First-principles data

At the DFT (LDA) level, SnO (space group F-43m) shows a relative total energy (Cmc21 phase taken as zero) of 401.2 meV/atom.